DFT results

DFT (r2SCAN) run on HgHf2MgLiB7 (space group P-3m1, No. 164) finished: mean atomic volume = 11.1 Å³/atom